DFT results

compound & space group & case & method & remark & result \\
\hline
orthorhombic Na$_{2}$AuCoO$_{4}$ (010) surface & Amm2 & 7.2 Å film & HSE06 & not the ground state & magnetic moment per atom 0.25 μB per atom \\
hexagonal HfNiP & P$\bar{6}$m2 & point defect Cu$_{Ni}$, 1 in 12 & MS1 & - & electronic DOS in a window of about ±0.4 eV centered on the Fermi energy 0.460 states/eV per atom \\